compound & system & functional & remark & result \\
\hline
Mo(CH2CCH2)Cp(CO)2 adsorbed on Mo(111) & - & rev-vdW-DF2 & - & net QTAIM charge on the adsorbate -2.66 e; work function change upon adsorption at one adsorbate per 1.55 nm² -0.33 eV; upper end of the adsorbate's harmonic vibrational spectrum 3165 cm^-1 \\
HCl on Ru(0001)-(1×1)-H with H in fcc hollow sites & coverage 0.99 per nm², intact & r²SCAN+rVV10 & - & net atoms-in-molecules (Bader) charge on the adsorbate -0.03 e; ΔΦ 0.42 eV \\
HfF4 adsorbed on dried amorphous SiO2, with strained, exposed Si and 1.4 free OH per nm² & coverage 0.69 per nm², intact & r²SCAN+rVV10 & partly dissociated, with a bond stretched by over 18%; one small patch, and a learned potential made the glass; the surface is metastable, as it has a lower form; at best metastable, as a reacted form is lower in r2SCAN+rVV10 & net atoms-in-molecules (Bader) charge on the adsorbate -0.18 e; vacuum level shift upon adsorption -0.01 eV \\